Crystal  Space group  System  Method  Remark  Cell volume per atom [Å³/atom]
lithium thioantimonite (Li₃SbS₃)  R-3, #148  -2% biaxial strain in the (0001) plane  PBEsol  -  19.2
AgCu₃V₆  Amm2, #38  -1% biaxial strain in the (100) plane  SevenNet-0 (machine-learned potential)  doubtful: it relaxed to a cell whose proportions differ from the given one's by over 8%  13.4
ordered Sn₀.₆₂₅Ge₀.₃₇₅O  P4mm, #99  P4mm order with 33% unlike pairs  rev-vdW-DF2  -  16.6
Ga₂GeTe  Fdd2, #43  I-42d order  r2SCAN  -  26.5